When a complex of Mg substituting for Zr and Ti substituting for Zr in monoclinic zirconium dioxide (charge -1, spin 1/2, about C1 symmetry, nucleus: Zr with 7 O at 2.06 to 2.26 Å, 2.26 Å from the atom with the most spin) is calculated with DD-PBE0 on HSE06 geometries (remark: this charge is never the stable one; the isotropic part lacks core polarization), the anisotropic component (A∥ − A_iso)/2 of the ⁹¹Zr hyperfine tensor is 0.37 MHz.
We ran PBEsol on HSE06 geometries on W on Hf's site next to Zr on Hf's site in monoclinic HfO2 (space group P21/c) (charge 0, spin 1, about C1 symmetry, nucleus: Zr with 7 O at 2.04 to 2.27 Å, part of the defect, 3.91 Å from the atom with the most spin) (remark: hardly checked against measurements for such a metal; the isotropic part lacks core polarization) and found that its anisotropic component (A∥ − A_iso)/2 of the ⁹¹Zr hyperfine tensor is 0.54 MHz.
We ran PBEsol on HSE06 geometries on a complex of La substituting for Hf and W substituting for Hf in ordered Hf₀.₅Zr₀.₅O₂ (space group Pc) (polar orthorhombic phase, Hf and Zr in alternate (001) planes, charge -1, spin 1, about C1 symmetry, nucleus: Zr with 7 O at 2.03 to 2.26 Å, 3.45 Å from the atom with the most spin) (remark: hardly checked against measurements for such a metal; the isotropic part lacks core polarization) and found that its anisotropic component (A∥ − A_iso)/2 of the ⁹¹Zr hyperfine tensor is -0.29 MHz.
We ran r2SCAN on HSE06 geometries on a complex of N substituting for O and the O vacancy in zirconium orthosilicate (space group I4₁/amd) (charge 0, spin 1/2, about Cs symmetry, nucleus: Zr with 1 N at 2.11 Å and 7 O at 2.14 to 2.34 Å, 3.55 Å from the atom with the most spin) (remark: this charge is never the stable one; the isotropic part lacks core polarization; in a test radical the isotropic part was over 25% off the all-electron value) and found that its anisotropic component (A∥ − A_iso)/2 of the ⁹¹Zr hyperfine tensor is -4.21 MHz.
We ran DD-PBE0 on HSE06 geometries on C on O's site next to Zr on Si's site in alpha-quartz SiO2 (space group P3221) (charge +1, spin 1/2, about C1 symmetry, nucleus: Zr with 5 O at 1.89 to 2.58 Å and 1 C at 2.13 Å, part of the defect, 2.13 Å from the atom with the most spin) (remark: a lower, rearranged state exists; the isotropic part lacks core polarization) and found that its anisotropic component (A∥ − A_iso)/2 of the ⁹¹Zr hyperfine tensor is -4.91 MHz.